DFT results

* gas-phase bond fission of TaF4(OH) yielding TaF3(OH) + F: ωB97M-V//ωB97X-D3(BJ) (remark: not checked against measurements) ΔE_diss(0 K) 6.00 eV
* gas-phase bond fission of SbHCl yielding SbH + Cl: CCSD(T)//ωB97X-D3(BJ) (remark: not checked against measurements) ΔE_diss(0 K) 3.05 eV
* removal of SiH3 from gaseous Mg(SiH3)Cl to leave MgCl: r2SCAN-D4//ωB97X-D3(BJ) (remark: not checked against measurements) ΔE_diss(0 K) 2.32 eV
* gas-phase dissociation SiCpMe2 → SiMe2 + Cp: PBE0-D3(BJ)//ωB97X-D3(BJ) (remark: not checked against measurements) ΔE_diss(0 K) 2.16 eV
* the gas-phase dissociation Mg(tBu)Cl → Mg(tBu) + Cl: PBE0-D3(BJ)//ωB97X-D3(BJ) (remark: not checked against measurements) ΔE_diss(0 K) 4.64 eV
* gas-phase dissociation WO2Me → WO2 + CH3: PBE0-D3(BJ)//ωB97X-D3(BJ) (remark: not checked against measurements) ΔE_diss(0 K) 3.44 eV
* gas-phase dissociation TaMe → Ta + CH3: r2SCAN-D4//ωB97X-D3(BJ) (remark: not checked against measurements; an atom's spin-orbit lowering may be too small) ΔE_diss(0 K) 2.49 eV
* the gas-phase dissociation NbO2Cl → NbOCl + O: CCSD(T)//ωB97X-D3(BJ) (remark: not checked against measurements; some of this molecule's thresholds have a large triples correction) ΔE_diss(0 K) 6.88 eV
* gas-phase dissociation GaMe(nBu) → Ga(nBu) + CH3: PBE0-D3(BJ)//ωB97X-D3(BJ) (remark: not checked against measurements) ΔE_diss(0 K) 1.51 eV
* gas-phase bond fission of CH2I2 yielding CH2I + I: r2SCAN-D4//ωB97X-D3(BJ) (remark: not checked against measurements) ΔE_diss(0 K) 1.97 eV
* gas-phase dissociation GeMe2(CF3) → GeMe(CF3) + CH3: PBE0-D3(BJ)//ωB97X-D3(BJ) (remark: not checked against measurements) ΔE_diss(0 K) 2.12 eV
* gas-phase dissociation PCl2(OiPr) → PCl2 + OiPr: r2SCAN-D4//ωB97X-D3(BJ) (remark: not checked against measurements) ΔE_diss(0 K) 3.56 eV
* gas-phase dissociation Si(nPr)F2 → Si(nPr)F + F: PBE0-D3(BJ)//ωB97X-D3(BJ) (remark: not checked against measurements) ΔE_diss(0 K) 5.22 eV
* gas-phase bond fission of AlH(SH) yielding Al(SH) + H: r2SCAN-D4//ωB97X-D3(BJ) (remark: not checked against measurements) ΔE_diss(0 K) 2.03 eV
* gas-phase bond fission of GeBr3I yielding GeBr2I + Br: ωB97M-V//ωB97X-D3(BJ) (remark: not checked against measurements) ΔE_diss(0 K) 2.92 eV
* the gas-phase dissociation CoI3 → CoI2 + I: CCSD(T)//ωB97X-D3(BJ) (remark: not checked against measurements; some of this molecule's thresholds have a large triples correction) ΔE_diss(0 K) 0.92 eV